SiGe2N4(010) slab (P21/m), 7.6 Å film by PET-OMat-S+D3(BJ) (machine-learned potential) → surface energy per unit area 2.49 J m⁻²
stishovite (SiO2) (P42/mnm), (001) surface, 8.1 Å film by PW91 (remark: doubtful: it includes the strain energy of another functional's geometry) → surface energy per unit area 2.46 J m⁻²; vs experiment: SiO2 (phase not stated): mean surface energy 0.2577 J/m² (powder, filler surface in air, sum of dispersion and polar components, gravimetric wetting measurement)
ordered Mg0.5Zn0.5S0.75Se0.25 (Amm2) by DFT (PBE) → volumetric mass density 3.275 g/cm3, ⟨dNN⟩ 2.413 angstrom, unit-cell parameter a 3.977 angstrom, b-axis length 7.990 angstrom, c 11.31 angstrom, average distance from Zn to its 4 nearest neighbors 2.407 angstrom
intermetallic NiZnGa4(100) slab (C2/m), 6.7 Å film by PET-OMat-S (machine-learned potential) → surface energy per unit area 0.65 J m⁻²
HfSbCl (P3m1) by PBE+D3(BJ) → mean atomic volume 23.1 Å³ per atom
B1 zinc oxide(001) slab, 13.0 Å film by DFT (PBE) → CBM depth below vacuum 4.52 eV; vs experiment: ZnO (P63mc): electron affinity 4.35 eV (approximate)
HfSn2S6 (C2/m), sheet, 2 layers by PBE+D3(BJ) → ionization energy 6.57 eV
ScCu3In2O6 (scandium copper indium oxide) (C2/m), (010) facet, 9.8 Å film by DFT (PBEsol) → CBM depth below vacuum 3.75 eV
ordered Sc2Mg0.5Zn0.5S4 (F-43m), neutral sulfur vacancy (next to 1 Mg and 3 Sc), 28-atom cell, from the pure elements by PET-OMat-S+D3(BJ) (machine-learned potential) → formation energy 4.32 eV
W3Mo2Ru (Amm2) by revPBE (remark: doubtful: it includes the strain energy of another functional's geometry) → mixing energy relative to WMo and WRu in the Amm2 structure 84.44 meV/atom
rhombohedral tricalcium silicate (R3m), sodium dopant on a calcium site (site 3 of 3), 1 in 9 by DFT (PBE) → total spin magnetic moment of the cell 1 μ_B, highest spin magnetic moment among all atomic sites 0.299 μ_B
ZnCdTi3O8 (R3m) by RPBE (remark: doubtful: it includes the strain energy of another functional's geometry) → mixing energy relative to Zn2Ti3O8 and Cd2Ti3O8 in the R-3m structure 12.86 meV/atom